Calculated properties

Q: What does DFT (PBEsol) give for Nb4CoPt3Si4 [Pm] (on the lattice of Nb4CoPt3Ge4)?
A: The density of states within about 0.4 eV of the Fermi level is 0.620 states/eV per atom.